Compound	Space group	Theory	Result
ordered W0.5Mo0.5Be2	P-3m1, trigonal	DFT (r2SCAN)	mean Bader charge (W) -1.74 e; mean Bader charge (Mo) -0.52 e; mean Bader charge (Be) 0.56 e
CsGeBr2F	Cm, monoclinic	r2SCAN+rVV10	mean Bader charge (Cs) 0.87 e; mean Bader charge (Ge) 1.20 e; mean Bader charge (Br) -0.65 e; mean Bader charge (F) -0.77 e
YbReN3	C2/c, monoclinic	DFT (r2SCAN)	mean Bader charge (Yb) 1.78 e; mean Bader charge (Re) 2.25 e; mean Bader charge (N) -1.35 e
YSc2AgO	P4/mmm	DFT (r2SCAN)	mean Bader charge (Y) 1.51 e; mean Bader charge (Sc) 1.35 e; mean Bader charge (Ag) -2.60 e; mean Bader charge (O) -1.60 e